Crystal; System; Functional; Remark; Result
clean (110) surface of tungsten; "reaction Zr(NMe2)4 → C8H23N4Zr* + H* (by C-H scission; Zr(NMe2)4 = tetrakis(dimethylamido)zirconium) at a full inhibitor layer of aniline (bound by aniline → C6H6N* + ½ H2; 2.0 per nm²), 10 Pa gas pressure, 1.48 nm² cell"; transition-state theory on rev-vdW-DF2//r2SCAN+rVV10; "not checked against measurements; with estimated vibrations"; "log10 of the reverse rate constant in s⁻¹ (250 °C) 4.7; log10 of the reaction probability per collision (250 °C) -7.2"
clean (110) surface of molybdenum; "reaction Mo(NMe2)4 → C8H23MoN4* + H* (by C-H scission; Mo(NMe2)4 = tetrakis(dimethylamido)molybdenum) at a full inhibitor layer of acetylacetone (enol) (bound by Hacac → C5H7O2* + ½ H2; 3.3 per nm²), 10 Pa gas pressure, 1.54 nm² cell"; transition-state theory on r2SCAN+rVV10; "not checked against measurements; a product has no bond to the surface, and might desorb; an unconfirmed saddle; with estimated vibrations"; log10 of the reverse rate constant in s⁻¹ (250 °C) -1.6
clean (0001) surface of ruthenium; "reaction HfCp(NMe2)3 → C11H22HfN3* + H* (by C-H scission; HfCp(NMe2)3 = (cyclopentadienyl)tris(dimethylamido)hafnium) at a full inhibitor layer of ethanethiol (bound by EtSH → C2H5S* + ½ H2; 6.3 per nm²), less one molecule per cell,, 10 Pa gas pressure, 1.57 nm² cell"; transition-state theory on r2SCAN+rVV10; "not checked against measurements; an unconfirmed saddle; other bonds change too; the inhibitors move aside, over an unknown barrier; with estimated vibrations"; log10 of the reverse rate constant in s⁻¹ (250 °C) 6.4
bare TiN(100); "reaction WF6 → WF5* + F* at a full inhibitor layer of butanethiol (bound by BuSH → C4H9S* + ½ H2; 5.6 per nm²), 1.78 nm² cell, gas at 10 Pa"; transition-state theory on r2SCAN+rVV10; "not checked against measurements; an unconfirmed saddle; other bonds change too; the inhibitors move aside, over an unknown barrier; the reference layer relaxed to a lower form; with estimated vibrations"; log10 of the reverse rate constant in s⁻¹ (400 °C) 1.0
non-crystalline HfO2 with 6.7 surface OH groups per square nanometer; "reaction O-H* + MoCl5 → O-MoCl4* + HCl at a full inhibitor layer of butylphosphonic acid (bound by BuPO3H2 + OH* → PC4H10O3* + H2O; 3.3 per nm²), less one molecule per cell,, 10 Pa gas pressure, 1.19 nm² cell"; transition-state theory on HSE06-D3(BJ)//r2SCAN+rVV10; "not checked against measurements; a product has no bond to the surface, and might desorb; from a constrained structure, not a true saddle; one patch of a glass that a learned potential made; with estimated vibrations"; log10 of the reverse rate constant in s⁻¹ (400 °C) 5.7
non-crystalline Al2O3 with 7.2 surface OH groups per square nanometer; "reaction O-H* + MoOCl4 → O-MoOCl3* + HCl at a full inhibitor layer of bis(dimethylamino)dimethylsilane (bound by SiMe2(NMe2)2 + H* → SiC4H12N* + C2H7N; 1.8 per nm²), less one molecule per cell,, 10 Pa gas pressure, 1.11 nm² cell"; transition-state theory on rev-vdW-DF2//r2SCAN+rVV10; "not checked against measurements; one patch of a glass that a learned potential made; other bonds change too; the slab has a lower form; with estimated vibrations"; "log10 of the reverse rate constant in s⁻¹ (400 °C) 6.0; Arrhenius activation energy of desorption of the gaseous product (400 °C) 0.35 eV; log10 of the rate constant of desorption of the gaseous product in s⁻¹ (400 °C) 11.6"